Q: What does WC give for gamma-AlLiO2(001) surface (thickness t = 7.8 Å)?
A: The surface energy per unit area is 1.9 J m-2.

Q: What does GGA-PBE give for the (11-20) surface of LiOsO3 in R-3c (10.2 Å film) (remark: doubtful: it includes the strain energy of another functional's geometry)?
A: The surface energy per unit area is 1.2 J m-2.

Task: estimate the SevenNet-l3i5 (machine-learned potential) result for the (11-20) surface of Pb2SSe in R-3m (6.5 Å film).
Answer: surface energy per unit area 0.5 J m-2

Q: What does r²SCAN give for the (11-20) surface of LuAuGe in P63mc (6.7 Å film) (remark: doubtful: it includes the strain energy of another functional's geometry)?
A: The surface energy per unit area is 1.4 J m-2.

Q: What does RPBE give for CdHgTe3Zn(100) surface in Imm2 (thickness t = 9.0 Å) (remark: doubtful: it includes the strain energy of another functional's geometry)?
A: The surface energy per unit area is 0.1 J m-2.

Q: What does LDA give for the (11-20) surface of Pb3C2Ge in P3m1 (8.0 Å film) (remark: doubtful: it includes the strain energy of another functional's geometry)?
A: The surface energy per unit area is 0.7 J m-2.

Q: What does PW91 give for the (11-20) surface of YSeH in P-6m2 (9.5 Å film)?
A: The surface energy per unit area is 1.0 J m-2.

Task: estimate the WC result for NiPdSi2(010) surface in Pmn2_1 (thickness t = 10.7 Å) (remark: doubtful: it includes the strain energy of another functional's geometry).
Answer: surface energy per unit area 2.0 J m-2

Task: estimate the GGA-PBE result for AsGaInP(010) surface in Pm (thickness t = 6.1 Å) (remark: doubtful: it includes the strain energy of another functional's geometry).
Answer: surface energy per unit area 0.6 J m-2

Q: What does GGA-PBEsol give for HgSeTeZn(11-20) surface in R3m (thickness t = 4.3 Å)?
A: The surface energy per unit area is 0.2 J m-2.

Q: What does SevenNet-0 (machine-learned potential) give for CNNb2(100) surface in Imm2 (thickness t = 4.5 Å)?
A: The surface energy per unit area is 2.0 J m-2.

Experiment gives IK (Fm-3m) a surface energy of 0.139 J/m² ((001) face, extrapolated to 0 K, cleavage or contact angle).
Q: What does PBEsol+D3 give for B2 IK(110) surface (thickness t = 15.4 Å) (remark: doubtful: it includes the strain energy of another functional's geometry)?
A: The surface energy per unit area is 0.3 J m-2.

Q: What does r²SCAN give for ordered NbW0.5Mo0.5(010) surface in Cmmm (thickness t = 4.5 Å) (remark: doubtful: it includes the strain energy of another functional's geometry)?
A: The surface energy per unit area is 2.7 J m-2.

Task: estimate the GGA-PBEsol result for AlAs2Ga2Sb(100) surface in Pmn2_1 (thickness t = 4.1 Å).
Answer: surface energy per unit area 0.5 J m-2

Task: estimate the GGA-PBE result for BTi(001) surface in Pnma (thickness t = 11.3 Å) (remark: doubtful: it includes the strain energy of another functional's geometry).
Answer: surface energy per unit area 3.1 J m-2

Q: What does SevenNet-l3i5+D3(BJ) (machine-learned potential) give for the (111) surface of Cu2O in Pn-3m (9.9 Å film)?
A: The surface energy per unit area is 1.2 J m-2.

Task: estimate the GGA-PBEsol result for the (010) surface of FeNiB2 in P21/m (9.1 Å film) (remark: doubtful).
Answer: surface energy per unit area 3.3 J m-2

Q: What does revPBE give for NaCl-type InTe(001) surface (thickness t = 15.7 Å)?
A: The surface energy per unit area is 0.1 J m-2.

Q: What does MACE-MPA-0 (machine-learned potential) give for the (010) surface of ScVGe2Si2 in Amm2 (7.3 Å film)?
A: The surface energy per unit area is 1.2 J m-2.

Task: estimate the MACE-MPA-0 (machine-learned potential) result for the (11-20) surface of TiAlO3 in R3c (9.8 Å film).
Answer: surface energy per unit area 1.2 J m-2

Task: estimate the GGA-PBE result for ordered In0.5Ga0.5Sb(11-20) surface in P3m1 (thickness t = 8.9 Å) (remark: doubtful: it includes the strain energy of another functional's geometry).
Answer: surface energy per unit area 0.3 J m-2

Task: estimate the r2SCAN+D3(BJ) result for ordered Hg0.5Zn0.5Se(10-10) surface in P6_3mc (thickness t = 10.8 Å) (remark: doubtful: it includes the strain energy of another functional's geometry).
Answer: surface energy per unit area 0.4 J m-2

Task: estimate the PET-MAD-S 1.6 (machine-learned potential) result for ordered HgS0.5Se0.5(10-10) surface in P6_3mc (thickness t = 7.5 Å).
Answer: surface energy per unit area 0.2 J m-2

Experimentally, the (111) surface of BaF2 (Fm-3m) has a surface energy of 0.28 J/m² ((111) face, cleavage).
Task: estimate the GGA-PBEsol result for a (111)-oriented surface of frankdicksonite (BaF2) (thickness t = 18.0 Å) (remark: doubtful: it includes the strain energy of another functional's geometry).
Answer: surface energy per unit area 0.3 J m-2

Task: estimate the PW91 result for BiPd(10-10) surface in P6_3/mmc (thickness t = 11.1 Å) (remark: doubtful: it includes the strain energy of another functional's geometry).
Answer: surface energy per unit area 0.6 J m-2

Task: estimate the PET-OMAD-S (machine-learned potential) result for C2HfSi(11-20) surface in R3m (thickness t = 11.5 Å).
Answer: surface energy per unit area 1.4 J m-2

Q: What does RPBE give for FeSi-type RuSi(001) surface in P2_13 (thickness t = 9.4 Å) (remark: doubtful: it includes the strain energy of another functional's geometry)?
A: The surface energy per unit area is 1.9 J m-2.

Q: What does GGA-PBEsol give for CrFeRh2(110) surface in Pmmm (thickness t = 4.2 Å) (remark: doubtful)?
A: The surface energy per unit area is 2.3 J m-2.

Task: estimate the LDA result for delta-Cl2Zn(100) surface (thickness t = 12.8 Å) (remark: doubtful: it includes the strain energy of another functional's geometry).
Answer: surface energy per unit area 0.4 J m-2

Task: estimate the WC result for zinc-blende BP(110) surface in F-43m (thickness t = 14.4 Å) (remark: doubtful: it includes the strain energy of another functional's geometry).
Answer: surface energy per unit area 2.2 J m-2

Task: estimate the PW91 result for L12 MnPt3(111) surface (thickness t = 8.9 Å) (remark: doubtful: it includes the strain energy of another functional's geometry).
Answer: surface energy per unit area 1.7 J m-2

Task: estimate the GGA-PBEsol result for Ni3Pt2(100) surface in C2/m (thickness t = 7.5 Å) (remark: doubtful: it includes the strain energy of another functional's geometry).
Answer: surface energy per unit area 2.8 J m-2